formula, space group, functional, result
cubic titanium pyrophosphate, Pa-3, DFT-r2SCAN, Ti 3d orbital occupancy per atom 1.9; VBM-referenced center of mass of the occupied Ti 3d partial DOS -4.01 eV; P 3p orbital occupancy per atom 1.0; VBM-referenced center of mass of the occupied P 3p partial DOS -5.38 eV; O 2p orbital occupancy per atom 5.0; VBM-referenced center of mass of the occupied O 2p partial DOS -2.89 eV
trigonal Y3Ag2Ga, P-3m1, DFT-r2SCAN, Y 4d orbital occupancy per atom 2.1; normalized first moment of the occupied Y 4d projected density of states about E_F -2.09 eV; Ag 4d orbital occupancy per atom 9.7; normalized first moment of the occupied Ag 4d projected density of states about E_F -5.33 eV; Ga 4s orbital occupancy per atom 1.2; normalized first moment of the occupied Ga 4s projected density of states about E_F -6.37 eV
PdCu4Ga4, I4/mmm, DFT-r2SCAN, Pd 4d orbital occupancy per atom 9.4; normalized first moment of the occupied Pd 4d projected density of states about E_F -3.67 eV; Cu 3d orbital occupancy per atom 9.7; normalized first moment of the occupied Cu 3d projected density of states about E_F -3.46 eV; Ga 4s orbital occupancy per atom 1.2; normalized first moment of the occupied Ga 4s projected density of states about E_F -6.84 eV
vistepite (Mn4SnH2Si4B2O18), -, r2SCAN+U, H 1s orbital occupancy per atom 0.3; VBM-referenced center of mass of the occupied H 1s partial DOS -7.91 eV; Si 3p orbital occupancy per atom 0.9; VBM-referenced center of mass of the occupied Si 3p partial DOS -5.49 eV; B 2p orbital occupancy per atom 1.0; VBM-referenced center of mass of the occupied B 2p partial DOS -6.63 eV
tetragonal LaY2InC, P4/mmm, DFT-r2SCAN, La 5d orbital occupancy per atom 2.1; La 4f orbital occupancy per atom 0.2; normalized first moment of the occupied La 4f projected density of states about E_F -1.27 eV; Y 4d orbital occupancy per atom 1.8; In 5s orbital occupancy per atom 1.2; normalized first moment of the occupied In 5s projected density of states about E_F -5.08 eV
Fe4Ir5Ga, P4/mmm, DFT-r2SCAN, Fe 3d orbital occupancy per atom 6.4; normalized first moment of the occupied Fe 3d projected density of states about E_F -4.30 eV; Ir 5d orbital occupancy per atom 8.1; normalized first moment of the occupied Ir 5d projected density of states about E_F -3.81 eV; Ga 4s orbital occupancy per atom 1.0; normalized first moment of the occupied Ga 4s projected density of states about E_F -8.73 eV
tetragonal SrPd4Al8, I4/mmm, DFT-r2SCAN, Pd 4d orbital occupancy per atom 9.3; normalized first moment of the occupied Pd 4d projected density of states about E_F -4.06 eV; Al 3p orbital occupancy per atom 2.2; normalized first moment of the occupied Al 3p projected density of states about E_F -3.64 eV
triclinic Li4Ni2(HPO4)3(PO4), P1, r2SCAN+U, O 2p orbital occupancy per atom 5.1; VBM-referenced center of mass of the occupied O 2p partial DOS -3.01 eV
double perovskite Ba2ScTaO6, Fm-3m, DFT-r2SCAN, O 2p orbital occupancy per atom 5.1; VBM-referenced center of mass of the occupied O 2p partial DOS -1.83 eV
Ba2MgAg6In, C2/m, DFT-r2SCAN, Ba 5p orbital occupancy per atom 6.0; normalized first moment of the occupied Ba 5p projected density of states about E_F -14.25 eV; Ag 4d orbital occupancy per atom 9.9; normalized first moment of the occupied Ag 4d projected density of states about E_F -4.92 eV; In 5s orbital occupancy per atom 1.6; normalized first moment of the occupied In 5s projected density of states about E_F -5.46 eV
monoclinic NpO(AsO4), C2/c, DFT-r2SCAN, As 4p orbital occupancy per atom 1.1; VBM-referenced center of mass of the occupied As 4p partial DOS -5.70 eV; O 2p orbital occupancy per atom 4.7; VBM-referenced center of mass of the occupied O 2p partial DOS -3.33 eV
orthorhombic AgMnCrS4, Imma, DFT-r2SCAN, S 3p orbital occupancy per atom 4.7; normalized first moment of the occupied S 3p projected density of states about E_F -3.50 eV
monoclinic Sr2LaNpP4, P2/m, r2SCAN+rVV10, P 3p orbital occupancy per atom 4.1; normalized first moment of the occupied P 3p projected density of states about E_F -1.61 eV
rhombohedral Ba4Pt2I, R-3m, r2SCAN+rVV10, Ba 5p orbital occupancy per atom 6.0; normalized first moment of the occupied Ba 5p projected density of states about E_F -14.14 eV; Pt 5d orbital occupancy per atom 9.5; normalized first moment of the occupied Pt 5d projected density of states about E_F -2.94 eV; I 5p orbital occupancy per atom 5.7; normalized first moment of the occupied I 5p projected density of states about E_F -4.72 eV
Ca4TeSe3, P2/c, r2SCAN+rVV10, Te 5s orbital occupancy per atom 1.8; VBM-referenced center of mass of the occupied Te 5s partial DOS -9.90 eV; Te 5p orbital occupancy per atom 5.4; VBM-referenced center of mass of the occupied Te 5p partial DOS -1.39 eV; Se 4p orbital occupancy per atom 5.4; VBM-referenced center of mass of the occupied Se 4p partial DOS -1.83 eV
quadruple perovskite CeCu3Fe4O12, -, r2SCAN+U, Ce 5d orbital occupancy per atom 1.4; normalized first moment of the occupied Ce 5d projected density of states about E_F -4.22 eV; Ce 4f orbital occupancy per atom 0.9; normalized first moment of the occupied Ce 4f projected density of states about E_F -2.19 eV; Cu 3d orbital occupancy per atom 9.1; normalized first moment of the occupied Cu 3d projected density of states about E_F -3.17 eV
monoclinic Ac2BiScS6, P2_1/c, r2SCAN+rVV10, Bi 6s orbital occupancy per atom 1.9; VBM-referenced center of mass of the occupied Bi 6s partial DOS -9.57 eV; Bi 6p orbital occupancy per atom 2.1; Sc 3d orbital occupancy per atom 1.6; Ac 6d orbital occupancy per atom 1.7; Ac 5f orbital occupancy per atom 0.5
monoclinic C4H18B2P2, P2_1/c, r2SCAN+rVV10, P 3p orbital occupancy per atom 2.8
orthorhombic LuSCl, Pmmn, r2SCAN+rVV10, Lu 5d orbital occupancy per atom 1.8; Lu 4f orbital occupancy per atom 14; VBM-referenced center of mass of the occupied Lu 4f partial DOS -3.57 eV; S 3p orbital occupancy per atom 4.7; VBM-referenced center of mass of the occupied S 3p partial DOS -1.68 eV; Cl 3p orbital occupancy per atom 5.4
tetragonal Sr2Ni3RhSn4, P-4m2, DFT-r2SCAN, Sn 5p orbital occupancy per atom 3.1; normalized first moment of the occupied Sn 5p projected density of states about E_F -2.83 eV
monoclinic LaSc2, C2/m, DFT-r2SCAN, La 5d orbital occupancy per atom 2.7; normalized first moment of the occupied La 5d projected density of states about E_F -1.07 eV; La 4f orbital occupancy per atom 0.1; normalized first moment of the occupied La 4f projected density of states about E_F -0.54 eV; Sc 3d orbital occupancy per atom 1.7; normalized first moment of the occupied Sc 3d projected density of states about E_F -0.73 eV
Sc6Ir5Ga, Immm, DFT-r2SCAN, Ga 4p orbital occupancy per atom 2.6; normalized first moment of the occupied Ga 4p projected density of states about E_F -2.85 eV
Th4Si2AsSe, I4/mmm, r2SCAN+rVV10, Th 6d orbital occupancy per atom 2.7; normalized first moment of the occupied Th 6d projected density of states about E_F -2.81 eV; Th 5f orbital occupancy per atom 0.5; normalized first moment of the occupied Th 5f projected density of states about E_F -1.71 eV; Si 3p orbital occupancy per atom 2.9; normalized first moment of the occupied Si 3p projected density of states about E_F -1.97 eV
BaCeW2N6, Amm2, DFT-r2SCAN, Ba 5p orbital occupancy per atom 5.9; VBM-referenced center of mass of the occupied Ba 5p partial DOS -11.68 eV; Ce 5d orbital occupancy per atom 1.5; VBM-referenced center of mass of the occupied Ce 5d partial DOS -3.47 eV; Ce 4f orbital occupancy per atom 1.0; VBM-referenced center of mass of the occupied Ce 4f partial DOS -1.53 eV
trigonal BaFeCd2H8, P-3m1, DFT-r2SCAN, Ba 5p orbital occupancy per atom 6.0; VBM-referenced center of mass of the occupied Ba 5p partial DOS -12.65 eV; Fe 3d orbital occupancy per atom 7.3; VBM-referenced center of mass of the occupied Fe 3d partial DOS -0.91 eV; Cd 4d orbital occupancy per atom 10; VBM-referenced center of mass of the occupied Cd 4d partial DOS -8.15 eV
Mo9Se11, Cmcm, DFT-r2SCAN, Mo 4d orbital occupancy per atom 5.1; normalized first moment of the occupied Mo 4d projected density of states about E_F -2.35 eV; Se 4p orbital occupancy per atom 4.3; normalized first moment of the occupied Se 4p projected density of states about E_F -3.05 eV
rhombohedral Li4In3RhO8, R-3m, DFT-r2SCAN, O 2p orbital occupancy per atom 5.0; VBM-referenced center of mass of the occupied O 2p partial DOS -3.11 eV
monoclinic CoTiV4O12, C2, r2SCAN+U, Co 3d orbital occupancy per atom 7.1; VBM-referenced center of mass of the occupied Co 3d partial DOS -3.27 eV; Ti 3d orbital occupancy per atom 1.8; VBM-referenced center of mass of the occupied Ti 3d partial DOS -4.85 eV; V 3d orbital occupancy per atom 2.9; VBM-referenced center of mass of the occupied V 3d partial DOS -4.29 eV
SrSnOTe, Pbcm, r2SCAN+rVV10, Te 5s orbital occupancy per atom 1.8; VBM-referenced center of mass of the occupied Te 5s partial DOS -10.01 eV; Te 5p orbital occupancy per atom 5.0; VBM-referenced center of mass of the occupied Te 5p partial DOS -1.27 eV
Ca4HfNb3N8, R-3m, DFT-r2SCAN, Hf 5d orbital occupancy per atom 2.1; normalized first moment of the occupied Hf 5d projected density of states about E_F -4.68 eV; Nb 4d orbital occupancy per atom 3.1; normalized first moment of the occupied Nb 4d projected density of states about E_F -4.46 eV; N 2p orbital occupancy per atom 4.4; normalized first moment of the occupied N 2p projected density of states about E_F -4.25 eV
monoclinic Ba3Pd2Sn4, C2/m, DFT-r2SCAN, Sn 5p orbital occupancy per atom 3.2; normalized first moment of the occupied Sn 5p projected density of states about E_F -1.92 eV
monoclinic C10H10ClNO4, P2_1/m, r2SCAN+rVV10, N 2p orbital occupancy per atom 3.9; VBM-referenced center of mass of the occupied N 2p partial DOS -7.27 eV; Cl 3p orbital occupancy per atom 5.1; VBM-referenced center of mass of the occupied Cl 3p partial DOS -2.55 eV